Calculated properties

Crystal & System & Theory & Remark & Result \\
\hline
amorphous InGaZnO4 & Ce on In's site & HSE06 & this method missed its lab check; a learned potential made the glass; often inside a band & standard deviation over sites of the vertical level above valence band (charge +1 to 0) 0.13 eV \\
GeAsTe glass (atomic ratio Ge:As:Te = 33:17:50) & - & r2SCAN+rVV10 & a learned potential made the glass & mean Born charge (As) 0.08 e; mean Born charge (Ge) 2.00 e; mean Born charge (Te) -1.34 e \\
Sn27.2In4.1Si2.7O66 glass & - & r2SCAN+rVV10 & a learned potential made the glass & mean Born charge (In) 3.41 e; mean Born charge (O) -2.05 e; mean Born charge (Si) 3.42 e; mean Born charge (Sn) 4.11 e \\
Zn33.4W6.4In3O57.2 glass & - & r2SCAN+rVV10 & a learned potential made the glass & harmonic heat capacity (100 K) 0.205 J/(g K); harmonic heat capacity (150 K) 0.287 J/(g K); harmonic heat capacity (200 K) 0.348 J/(g K); harmonic heat capacity (250 K) 0.392 J/(g K); harmonic heat capacity (300 K) 0.424 J/(g K); harmonic heat capacity (400 K) 0.465 J/(g K) \\